{"compound": "Co-Rh compound CoRh3", "space_group": "No. 194", "method": "r2SCAN", "net magnetization [Bohr magnetons per atom]": 1.0}
{"compound": "sodium lithium silver chloride (Na2LiAgCl4)", "space_group": "No. 74", "method": "r2SCAN shifted to the HSE06 gap", "refractive index extrapolated to infinite wavelength": 1.71, "high-frequency dielectric constant": 2.92, "real part of the complex refractive index at 589 nm": 1.73, "optical birefringence (λ → ∞)": 0.002, "birefringence at 589 nm": 0.003, "Abbe's number": 44}
{"compound": "C17H13AgClN3O4S", "space_group": "No. 2", "method": "r2SCAN+rVV10 shifted to the HSE06 gap", "refractive index at 589 nm for light polarized at 28° to b": 1.76, "refractive index at 589 nm for light polarized at 49° to a": 1.89, "589 nm refractive index for polarization 45° off the c-axis": 2.12}
{"compound": "β1-Cu3Al", "space_group": "Fm-3m", "method": "r2SCAN", "remark": "metallic, and in good metals electrons carry most of the heat", "κe (Wiedemann–Franz, 300 K) [W/mK]": 170, "speed of longitudinal sound waves [km s⁻¹]": 5.30, "transverse elastic wave velocity vt [km s⁻¹]": 2.41, "mean acoustic wave velocity [km s⁻¹]": 2.71, "Debye temperature θD [K]": 352, "minimum lattice contribution to the thermal conductivity [W/mK]": 1.1}